Simulation summary

[transition-state theory on rev-vdW-DF2//r2SCAN+rVV10] bare W(110), HfCl4 adsorbed on a full inhibitor layer of (3-aminopropyl)triethoxysilane (bound by APTES → SiC7H18NO2* + C2H5O*; 1.3 per nm²), less one molecule per cell,, 1.48 nm² cell, gas at 10 Pa (remark: not checked against measurements; with estimated vibrations): base-10 logarithm of the equilibrium fractional coverage of the intact adsorbate at 250 °C, without reactions = 0.0
[transition-state theory on optB88-vdW//r2SCAN+rVV10] Cu(111) (clean surface), (cyclopentadienyl)trimethoxohafnium adsorbed on a full inhibitor layer of acetylacetone (enol) (bound by Hacac → C5H7O2* + ½ H2; 2.7 per nm²), less one molecule per cell,, 1.48 nm² cell, gas at 10 Pa (remark: not checked against measurements; the inhibitors move aside, over an unknown barrier; with estimated vibrations): base-10 logarithm of the equilibrium fractional coverage of the intact adsorbate at 250 °C, without reactions = -9.3
[transition-state theory on r2SCAN+rVV10] Ru(0001) (clean surface), tris(acetylacetonato)ruthenium adsorbed on a full inhibitor layer of (dimethylamino)trimethylsilane (bound by SiMe3(NMe2) → SiC5H14N* + ½ H2; 1.9 per nm²), 1.57 nm² cell, gas at 10 Pa (remark: not checked against measurements; with estimated vibrations): base-10 logarithm of the equilibrium fractional coverage of the intact adsorbate at 250 °C, without reactions = -7.8
[transition-state theory on rev-vdW-DF2//r2SCAN+rVV10] α-cristobalite SiO2(101) with 4.9 single silanols per nm², HfCl4 adsorbed on a full inhibitor layer of (dimethylamino)trimethylsilane (bound by SiMe3(NMe2) + H* → SiC3H9* + C2H7N; 2.5 per nm²), 1.63 nm² cell, gas at 10 Pa (remark: not checked against measurements; with estimated vibrations): base-10 logarithm of the equilibrium fractional coverage of the intact adsorbate at 250 °C, without reactions = -10.4
[transition-state theory on r2SCAN+rVV10] amorphous HfO2 with 6.7 OH per 100 Å² of surface, HfCl4 adsorbed on a full inhibitor layer of 1,2,4-triazole (bound by triazole + OH* → C2H2N3* + H2O; 4.2 per nm²), 1.19 nm² cell, gas at 10 Pa (remark: not checked against measurements; one patch of a glass that a learned potential made; with estimated vibrations): base-10 logarithm of the equilibrium fractional coverage of the intact adsorbate at 250 °C, without reactions = -0.8
[transition-state theory on rev-vdW-DF2//r2SCAN+rVV10] clean TiN (100) facet, Mo(CO)6 adsorbed on a full inhibitor layer of methanesulfonic acid (bound by MeSO3H → CH3SO3* + ½ H2; 5.6 per nm²), 1.78 nm² cell, gas at 10 Pa (remark: not checked against measurements; with estimated vibrations): base-10 logarithm of the equilibrium fractional coverage of the intact adsorbate at 250 °C, without reactions = -10.6